Computed values

| Compound | Space group | Method | Remark | Calculated VBM–CBM gap [eV] |
|---|---|---|---|---|
| Pd2VTe4 | C2/m | DFT-HSE06 | - | 0.00 |
| Ba2CoPaO6 | Fm-3m | DFT-HSE06 | - | 4.40 |
| VCuAu | P4/nmm | DFT-r2SCAN | - | 0.00 |
| RbNa2TlBr6 | R3 | DFT-HSE06 | - | 2.68 |
| PbBiInO6 | P42nm | DFT-r2SCAN | - | 0.00 |
| Hg2AsCl2 | C2/m | DFT-HSE06 | - | 2.17 |
| MgZrSb2 | P-3m1 | DFT-HSE06 | - | 0.00 |
| NaCl-type HoSb | - | DFT-HSE06 | 4f levels left out | 0.00 |
| MnH2CPO6 | C2/m | DFT-HSE06 | - | 4.52 |
| CsRbIn2I6 | R3 | r2SCAN+rVV10 | - | 0.29 |
| Ba2GeS4 | Ama2 | r2SCAN+rVV10 | - | 2.99 |
| HfZrRhZn | P4mm | DFT-r2SCAN | - | 0.00 |
| LaSe2I2 | P-1 | DFT-HSE06 | - | 2.02 |
| SrAl2Te2Se2 | Cccm | DFT-HSE06 | - | 2.90 |
| K2Al2H2O3 | C2/m | DFT-HSE06 | - | 6.21 |
| Rb2AgMg2F7 | I4/mmm | DFT-HSE06 | - | 5.42 |